With DFT-r2SCAN, we obtain for Sc₂Ba₃F₁₂ (space group Immm, no. 71) a calculated least direct gap of 6.69 eV.
With DFT-r2SCAN, we obtain for Zn₂BaSi₂O₇ (space group Cmcm, no. 63) an electronic permittivity by r2SCAN of 2.88.
Calculations on Au₃Pd₄ (space group Immm, no. 71) with DFT-r2SCAN yield an energy of formation of -0.08 eV per atom.
With a calculation of the electrons' pair interaction (RPA screening on LDA's bands, with Morel-Anderson retardation), we obtain for NiMg₄La (space group P6̄2m, no. 189) a Coulomb repulsion μ* for phonons of 25 meV of 0.19.
With DFT-r2SCAN, we obtain for NaBC₄N₄ (sodium tetracyanoborate) (space group Fd3̄m, no. 227) an energy of formation of 0.01 eV per atom.
With DFT-r2SCAN, we obtain for the (001) facet of In₈CoLi₂ (space group P4/mmm, no. 123) a surface energy of 0.47 J/m².
With DFT-HSE06, we obtain for stannite-type ZnCu₂SiTe₄ a lattice thermal conductivity in its best direction at 300 K by the Boltzmann equation in HSE06 of 7.76 W/(m K).
With r2SCAN+rVV10, we obtain for La₅SbTe₄ (space group I4/mmm, no. 139) a volume of 33.9 Å³ per atom.
With DFT-r2SCAN, we obtain for Co7Ge (space group Pmm2) a shear modulus of 84 GPa and a Young's modulus of 222 GPa.
With HSE06 (with r2SCAN's spin-orbit coupling added), we obtain for SnTl₂TeSe₄ (space group I4/mcm, no. 140) (gap: HSE06, wavelength: 589, thickness: 500) a calculated band gap with spin-orbit coupling of 0.63 eV and a calculated excess of the least direct gap over the band gap with spin-orbit coupling of 0.00 eV.
Experimentally, TlInTe2 (I4/mcm) has a band gap of 0.86 eV (indirect). Calculations on tetragonal TlInTe2 (space group I4/mcm) with DFT-HSE06 yield a calculated band gap of 0.94 eV.
Calculations on Pd₂Zr (space group I4/mmm, no. 139) with r2SCAN, with independent particles yield a film's extinction coefficient k at 365 nm of 2.53 and a film's refractive index n at 365 nm of 3.71.